Calculated properties

Cu2HgSiO4 (P-3m1, trigonal) by DFT-PBE -> formation energy -0.6 eV per atom
Ge7C (R3, rhombohedral) by DFT (LDA) -> formation energy 0.4 eV per atom
TiSiC2 (P3m1, trigonal) by SevenNet-0 (machine-learned potential) -> formation energy -0.2 eV per atom
Ni3Sn-type Ti3In by revPBE (remark: doubtful: it includes the strain energy of another functional's geometry) -> formation energy -0.1 eV per atom
In4Te2SeS (P3m1) by MACE-MPA-0+D3(BJ) (machine-learned potential) -> formation energy -0.4 eV per atom
InCuO (Cmme, orthorhombic) by DFT-r2SCAN -> formation energy -0.5 eV per atom
TaNi3Cu3Ga (Pmmm) by revTPSS (remark: doubtful: it includes the strain energy of another functional's geometry) -> formation energy -0.1 eV per atom
ReTe2 (P63/mmc, hexagonal) by DFT-PBE (remark: doubtful: it includes the strain energy of another functional's geometry) -> formation energy 0.3 eV per atom
Y2HfGeO7 (Cm, monoclinic) by DFT-PBEsol -> formation energy -3.1 eV per atom
Zr3Si3N8 (C2) by SevenNet-0 (machine-learned potential) -> formation energy -1.1 eV per atom
rhombohedral WS2 by rev-vdW-DF2 -> formation energy -1.0 eV per atom; vs measured: WS2 (P63/mmc): formation enthalpy -62 kcal/mol, or -0.896 eV/atom (298 K)
GeBi3InTe7 (P3m1, trigonal) by DFT-r2SCAN (remark: doubtful: it includes the strain energy of another functional's geometry) -> formation energy -0.2 eV per atom
PbHg5S3Se3 (Cm, monoclinic) by DFT-r2SCAN -> formation energy -0.2 eV per atom
Sn2CGe (R3m, rhombohedral) by DFT-PBE -> formation energy 0.6 eV per atom
TaSiC2 (P3m1, trigonal), P3m1 order with 12% unlike pairs by TPSS (remark: doubtful: it includes the strain energy of another functional's geometry) -> formation energy -0.1 eV per atom
Mo3WSe8 (Imm2, orthorhombic) by LAK (remark: doubtful: it includes the strain energy of another functional's geometry) -> formation energy -0.6 eV per atom
NaAlMo2O8 (P2, monoclinic) by SCAN (remark: doubtful: it includes the strain energy of another functional's geometry) -> formation energy -2.4 eV per atom
high quartz (SiO2) by DFT-r2SCAN (remark: doubtful: it includes the strain energy of another functional's geometry) -> formation energy -3.0 eV per atom; vs measured: SiO2 (alpha, P3121): formation enthalpy -910.94 kJ/mol (298 K)
MgCdZn2O4 (P1, triclinic) by DFT-r2SCAN -> formation energy -1.8 eV per atom
ZrTaSi2 (P4/mmm, tetragonal) by PET-OMat-S (machine-learned potential) -> formation energy -0.4 eV per atom
In5AsSb4 (Imm2, orthorhombic) by DFT-PBEsol (remark: doubtful: it includes the strain energy of another functional's geometry) -> formation energy -0.1 eV per atom
AgAuCu2Sn4 (P3m1) by DFT (LDA) (remark: doubtful: it includes the strain energy of another functional's geometry) -> formation energy -0.1 eV per atom
Mn2ZrSnO6 (R3) by DFT-PBE -> formation energy -2.0 eV per atom
CsAgO (I4/mmm, tetragonal), started as I-4m2 by DFT-PBEsol -> formation energy -0.8 eV per atom